SrCdSn$_2$ [Amm2] (lattice fixed to that of CaCdSn$_2$) was studied in LAK, where its D(E) averaged from about 0.2 eV below to about 0.2 eV above E$_F$ equals 0.351 states/eV per atom and its mean Fermi speed equals 6.990 10⁵ m/s.